Computed values

Si(110) covered with hydrogen except at the reacting site, band of the symmetric Si-H stretch of SiH3 bonded to Si (one mode per cell) at the reacting site before the step SiH3* → SiH* + H2(g) (at two bonded surface atoms (Si-SiH3 and Si-H)), cell area 1.3 nm² | rev-vdW-DF2 | band position (harmonic approximation): 2120 cm^-1